DFT results

crystal  case  method  remark  result
amorphous InGaZnO4 of low density (5.53 g/cm³)  O atom (bonded to 2 In and 2 Zn; 3.48 Å from the defect) at interstitial H (charge -1; as H on metal; nearest metals In at 1.8 Å, In at 2.0 Å, In at 3.3 Å, Zn at 3.4 Å and Ga at 3.4 Å)  r²SCAN  such values missed their lab check; a learned potential made the glass; usually not the lowest form at this charge  ¹⁷O quadrupolar coupling constant C_Q 3.50 MHz; EFG asymmetry parameter η 0.43
amorphous indium gallium zinc oxide with an atomic ratio of In:Ga:Zn = 5:1:6  O atom (bonded to 2 In and 2 Zn; 2.90 Å from the defect) at interstitial H (charge +1; as a hydroxyl; nearest metals Zn at 2.3 Å, Zn at 2.5 Å, In at 2.5 Å, In at 2.7 Å and In at 2.9 Å)  r²SCAN  such values missed their lab check; a learned potential made the glass  ¹⁷O quadrupolar coupling constant C_Q 2.15 MHz; EFG asymmetry parameter η 0.13
amorphous indium gallium zinc oxide with an atomic ratio of In:Ga:Zn = 1:3:6  O atom (bonded to 1 In and 3 Zn; 3.98 Å from the defect) at interstitial H (charge -1; as a hydroxyl; nearest metals Zn at 2.4 Å, Ga at 2.4 Å, Zn at 2.6 Å, Ga at 2.9 Å and Zn at 3.2 Å)  LAK on r2SCAN geometries  such values missed their lab check; a learned potential made the glass; it may ionize in a larger cell; metals trap two of the electrons, and in HSE06 such forms are almost never as stable as charge +1  ¹⁷O quadrupolar coupling constant C_Q -1.70 MHz
amorphous In-Ga-Zn oxide (In:Ga:Zn = 5:1:3)  O atom (bonded to 2 In and 1 Ga at 1.90 to 2.14 Å), defect-free, quenched sample 3  HSE06 on r2SCAN geometries  such values missed their lab check; a learned potential made the glass  ¹⁷O quadrupolar coupling constant C_Q -4.04 MHz
amorphous In-Ga-O with In:Ga = 3:1  O atom (bonded to 4 In; to 3 In without the defect; 3.60 Å from the defect) at interstitial H (charge +1; as a hydroxyl; nearest metals In at 2.7 Å, In at 2.8 Å, In at 2.8 Å, In at 3.0 Å and In at 3.0 Å)  LAK on r2SCAN geometries  such values missed their lab check; a learned potential made the glass; includes a lasting rearrangement of the glass  ¹⁷O quadrupolar coupling constant C_Q 3.37 MHz
amorphous form of Ga2O3  O atom (bonded to 3 Ga; 2.67 Å from the defect) at an O vacancy holding two H (charge +2; as one H on metal and a hydroxyl; the missing O was bonded to 3 Ga; nearest metals Ga at 1.8 Å, Ga at 1.8 Å, Ga at 2.6 Å, Ga at 3.1 Å and Ga at 3.5 Å)  r²SCAN  such values missed their lab check; a learned potential made the glass  ¹⁷O quadrupolar coupling constant C_Q 6.26 MHz; EFG asymmetry parameter η 0.50
amorphous In-Ga-Zn oxide (In:Ga:Zn = 4:1:1)  O atom (bonded to 3 In and 1 Ga; 2.78 Å from the defect) at an O vacancy (charge 0; the missing O was bonded to 3 In and 1 Ga; nearest metals Ga at 1.5 Å, In at 1.8 Å, In at 2.3 Å, In at 2.8 Å and In at 3.8 Å)  LAK on r2SCAN geometries  such values missed their lab check; a learned potential made the glass  ¹⁷O quadrupolar coupling constant C_Q 2.94 MHz
amorphous indium gallium zinc oxide with an atomic ratio of In:Ga:Zn = 1:2:1  O atom (bonded to 2 In and 1 Ga; to 1 In, 1 Ga and 1 Zn without the defect; 2.47 Å from the defect) at interstitial H (charge -1; as a hydroxyl; nearest metals In at 2.6 Å, Ga at 2.6 Å, In at 2.6 Å, Ga at 2.9 Å and Ga at 3.3 Å)  LAK on r2SCAN geometries  such values missed their lab check; a learned potential made the glass; metals trap two of the electrons, and in HSE06 such forms are almost never as stable as charge +1; includes a lasting rearrangement of the glass  ¹⁷O quadrupolar coupling constant C_Q -3.17 MHz